Simulation summary

When an isolated pair of neutral Na and Cr atoms (lowest electronic state found, classical scattering by the repulsive part of the potential, Na striking Cr at rest, by laboratory energy) is calculated with scalar-relativistic r2SCAN (remark: not checked against measurements), the nuclear stopping cross section at 144 eV is 175 eV Å², the nuclear stopping cross section at 433 eV is 278 eV Å², the nuclear stopping cross section at 1442 eV is 425 eV Å² and the nuclear stopping cross section at 4326 eV is 575 eV Å².